Computed values

near-interface Si dangling bond with two Si and one O back-bonds at SiO₂ on Si-strained Si₀.₇₅Ge₀.₂₅(001), 0.7 Å into the Si0.75Ge0.25 from interface 2, total charge 0, reaction: Si-H + H′2 → Si-H′ + HH′ | HISS (remark: one path at one site in one model; the products have a lower arrangement; the same calculation in HSE06 missed its lab check) | final-state energy minus the summed energies of the separate neutral passivated site and gas-phase H₂ molecule: 0.85 eV